DFT results

| Formula | Case | Functional | Distance between Mo and S [Å] | Mo–Cl distance (center to ligand) [Å] | θ(Cl–Mo–Cl) [°] | ∠Cl–Mo–S [°] |
|---|---|---|---|---|---|---|
| gaseous MoSCl2 | name: dichlorosulfidomolybdenum | ωB97X-D3(BJ) | 2.060 | 2.252 | 123 | 119 |